Calculated properties

- bare cubic TaN(100), distorted, surface Ta atom (bonded to 5 N, and to F of the adsorbate; 0.5 Å below the adsorbate-free surface's top heavy atom) beside reacted HF (split into F (on Ta) and H (on Ta)), coverage 0.65 per nm²: PBEsol ΔSCF on r²SCAN+rVV10 geometries (remark: its lab check passed, but had no case like this; the thin slab distorts; the surface is metastable, as it has a lower form; the slab is probably too thin, so it may be 0.4 eV off; its calibration, in a metal, may not carry over; other products may be lower) binding energy Eb of the tantalum 4f7/2 level with respect to the Fermi energy after calibration to one experimental line 24.12 eV